Within RPBE-D3//r2SCAN+rVV10, MoO2Cl2 adsorbed on aminated monoclinic HfO2(001), with 3.8 bridging NH2 and 3.8 bridging OH per nm² (intact molecule, surface coverage 0.95 nm^-2) (remark: not checked against measurements; the surface is metastable, as it has a lower form) is found to have an adsorption energy, defined as E(adsorbate/surface) − E(surface) − E(free adsorbate) of -1.47 eV.
Hf(OEt)4 adsorbed on amorphous SiO2 with 2.1 OSiMe3 and 2.1 OH per nm² (intact molecule, surface coverage 0.69 nm^-2) was studied in r2SCAN+rVV10 (remark: not checked against measurements; one small patch, and a learned potential made the glass; counts from the monomer, though the vapour can be largely dimers; the surface is metastable, as it has a lower form), where its adsorption energy, defined as E(adsorbate/surface) − E(surface) − E(free adsorbate) equals -1.36 eV.
Within HSE06-D3//r2SCAN+rVV10, GaBr3 adsorbed on the hydroxylated (0001) surface of α-Al2O3, with 15.3 bridging OH groups per nm² (intact molecule, surface coverage 0.73 nm^-2) (remark: not checked against measurements; counts from the monomer, though the vapour can be largely dimers) is found to have an adsorption energy, defined as E(adsorbate/surface) − E(surface) − E(free adsorbate) of -2.21 eV.
Within vdW-DF2, SiMe3Cl adsorbed on Mo(110), with half a layer of O in threefold hollows (2×1) (intact molecule, surface coverage 0.89 nm^-2) (remark: not checked against measurements; at best metastable, as a reacted form is lower in r2SCAN+rVV10) is found to have an adsorption energy, defined as E(adsorbate/surface) − E(surface) − E(free adsorbate) of -0.53 eV.
SiMe3(OMe) adsorbed on bare Si(100), with buckled dimers (p(2×2)) (intact molecule, surface coverage 0.85 nm^-2) was studied in RPA@PBEsol//r2SCAN+rVV10 (remark: not checked against measurements; at best metastable, as a reacted form is lower in r2SCAN+rVV10), where its adsorption energy, defined as E(adsorbate/surface) − E(surface) − E(free adsorbate) equals -1.16 eV.
adsorbed F atom on CO-precovered Ru(0001), CO precoverage 3.9 × 10¹⁴ cm⁻² (slab cell with a surface area of 1.02 nm²) was studied in optB88-vdW//rev-vdW-DF2 (remark: the same calculation in rev-vdW-DF2 missed its lab check on clean surfaces), where its energy of adsorption (negative = exothermic) equals -4.30 eV and its E_ads − E_ads(clean surface), positive if weaker equals -0.05 eV.
Within optB88-vdW//rev-vdW-DF2, the Br adatom on Si-precovered tetragonal MoSi2(112) (Si termination plus 7.3 Si adatoms/nm²) (slab cell with a surface area of 1.24 nm²) (remark: the same calculation in rev-vdW-DF2 missed its lab check on clean surfaces; the surface itself rearranges; the layer rearranges into a lower form than its reference; the search may have missed a lower arrangement of the layer) is found to have an energy of adsorption (negative = exothermic) of -3.07 eV and an E_ads − E_ads(clean surface), positive if weaker of 0.19 eV.
WCl6 adsorbed on the hydrogen-terminated Si0.5Ge0.5(100) surface with a (2×1) dimer reconstruction and a single H on each dimer atom (intact molecule, surface coverage 0.82 nm^-2) was studied in RPBE-D3//r2SCAN+rVV10 (remark: not checked against measurements; the gap nearly closes, so it's sensitive to the cell and method; one random arrangement of the alloy), where its adsorption energy, defined as E(adsorbate/surface) − E(surface) − E(free adsorbate) equals -0.71 eV.
SiHMe3 adsorbed on a free monolayer of MoS2 (intact molecule, surface coverage 0.72 nm^-2) was studied in RPBE-D3//r2SCAN+rVV10 (remark: not checked against measurements), where its adsorption energy, defined as E(adsorbate/surface) − E(surface) − E(free adsorbate) equals -0.41 eV.
Within r2SCAN+rVV10, O2 on a fluorinated bixbyite In2O3(111) slab with 3.4 F in bridging sites per nm² (intact molecule, surface coverage 0.56 nm^-2) (remark: not checked against measurements) is found to have an adsorption energy, defined as E(adsorbate/surface) − E(surface) − E(free adsorbate) of -0.25 eV.
Within r2SCAN+rVV10, Cl2/hydroxylated bixbyite Y2O3(111), bridging OH density 3.1 nm⁻² (intact molecule, surface coverage 0.52 nm^-2) (remark: not checked against measurements; partly dissociated, with a bond stretched by over 18%) is found to have an adsorption energy, defined as E(adsorbate/surface) − E(surface) − E(free adsorbate) of -1.36 eV.
CoCp(CO)2 adsorbed on bare AlN(10-10) (intact molecule, surface coverage 1.08 nm^-2) was studied in ωB97M-V//r2SCAN+rVV10 (remark: not checked against measurements), where its adsorption energy, defined as E(adsorbate/surface) − E(surface) − E(free adsorbate) equals -3.46 eV.
AlH2Br/Al3Ta(110) (Al-terminated) was studied in optB88-vdW//rev-vdW-DF2 (remark: the same calculation in rev-vdW-DF2 missed its lab check), where its energy of adsorption (negative = exothermic) equals -2.12 eV and its ΔE_f (vs. Al(s), HBr(g), H2(g)) equals -2.50 eV.
Within r2SCAN+rVV10, WCl5 on amorphous Si3N4 (4.3 NH2 and 4.3 NH per nm²) (intact molecule, surface coverage 0.86 nm^-2) (remark: not checked against measurements; one small patch, and a learned potential made the glass; the surface is metastable, as it has a lower form; a bond of the surface opens) is found to have an adsorption energy, defined as E(adsorbate/surface) − E(surface) − E(free adsorbate) of -2.28 eV.